Calculated properties

* Co₃Pd₅ (space group #123): PET-OMat-S (machine-learned potential) lowest optical phonon at the zone centre (negative if imaginary) 61.55 cm⁻¹
* ordered Zr₂Co₂Al₀.₅In₀.₅ (space group #12): MACE-MPA-0 (machine-learned potential) lowest optical phonon at the zone centre (negative if imaginary) 71.51 cm⁻¹
* LaCuGe (space group #187): PBEsol+SOC lowest optical phonon at the zone centre (negative if imaginary) 101.2 cm⁻¹
* Al₃W₃Mo₂ (space group #35): MACE-MPA-0 (machine-learned potential) lowest optical phonon at the zone centre (negative if imaginary) -82.58 cm⁻¹
* Nb₂W₄Mo₃ (space group #164): SevenNet-0 (machine-learned potential) lowest optical phonon at the zone centre (negative if imaginary) 59.89 cm⁻¹
* ScAu₃O₆ (space group #2): DFT-PBEsol lowest optical phonon at the zone centre (negative if imaginary) 98.57 cm⁻¹
* CdGa4P4S (space group R3m): PET-OMAD-S (machine-learned potential) lowest optical phonon at the zone centre (negative if imaginary) 41.34 cm⁻¹
* MnFe₄Co₁₅ (space group #123): PET-OMat-S (machine-learned potential) lowest optical phonon at the zone centre (negative if imaginary) 67.66 cm⁻¹
* Zn₂P₂O₇ (space group #14): DFT-PBEsol lowest optical phonon at the zone centre (negative if imaginary) 62.13 cm⁻¹, mean electronic relative permittivity 3.180, long-wavelength refractive index (mean over directions) 1.783
* Co₂CuAl₃ (space group #156): SevenNet-0 (machine-learned potential) lowest optical phonon at the zone centre (negative if imaginary) 50.61 cm⁻¹
* PbB₂HfO₆ (space group #148): MACE-MPA-0 (machine-learned potential) lowest optical phonon at the zone centre (negative if imaginary) 61.45 cm⁻¹
* InRuNi₂C (space group #123): DFT-PBEsol lowest optical phonon at the zone centre (negative if imaginary) 116.7 cm⁻¹
* FePd₄Pt₄ (space group #12): PET-OMat-S (machine-learned potential) lowest optical phonon at the zone centre (negative if imaginary) 70.12 cm⁻¹
* Ca2Au3As4 (space group P4mm): MACE-MPA-0 (machine-learned potential) lowest optical phonon at the zone centre (negative if imaginary) -114.4 cm⁻¹
* FeIr₄Ni₄ (space group #139): PET-OMat-S (machine-learned potential) lowest optical phonon at the zone centre (negative if imaginary) 111.3 cm⁻¹
* Ti₆Fe₇ (space group #166): MACE-MPA-0 (machine-learned potential) lowest optical phonon at the zone centre (negative if imaginary) 91.77 cm⁻¹
* InGa₄NAs₄ (space group #160): PET-MAD-S 1.6 (machine-learned potential) lowest optical phonon at the zone centre (negative if imaginary) 40.99 cm⁻¹
* PdNiSn (space group #129): vdW-DF2 lowest optical phonon at the zone centre (negative if imaginary) 43.35 cm⁻¹
* Sn₃Bi (space group #122): SevenNet-0 (machine-learned potential) lowest optical phonon at the zone centre (negative if imaginary) 18.62 cm⁻¹
* NbAuIn (space group #194): PET-MAD-S 1.6 (machine-learned potential) lowest optical phonon at the zone centre (negative if imaginary) 46.27 cm⁻¹
* Be₃Zn₃S₄Te₂ (space group #156): PET-OMat-S (machine-learned potential) lowest optical phonon at the zone centre (negative if imaginary) 36.37 cm⁻¹
* Mg₄Sb₂N (space group #139): DFT-PBEsol lowest optical phonon at the zone centre (negative if imaginary) 74.25 cm⁻¹
* Ta₂PdSb₃ (space group #115): BLYP lowest optical phonon at the zone centre (negative if imaginary) 67.44 cm⁻¹
* Cs₂RhBr₅ (space group #123): SevenNet-0 (machine-learned potential) lowest optical phonon at the zone centre (negative if imaginary) -60.70 cm⁻¹